DFT results

GaN with dual cation substitution by Ca (8.33%) and Zr (8.33%) in the layered-hexagonal (h-BN-type) phase, layers held planar, pinned to the wurtzite polymorph's (0001) surface mesh, biaxial in-plane strain of -2%, cation disorder from a single Ga40Ca4Zr4N48 SQS | r²SCAN (remark: not checked against measurements) | energy above the wurtzite film: 514.1 meV per formula unit
AlN with dual cation substitution by Mg (8.33%) and Si (8.33%) in the layered-hexagonal (h-BN-type) phase, layers held planar, pinned to the wurtzite polymorph's (0001) surface mesh, biaxial in-plane strain of +2%, cation disorder from a single Al40Mg4Si4N48 SQS | LDA (remark: not checked against measurements) | energy above the wurtzite film: 241.6 meV per formula unit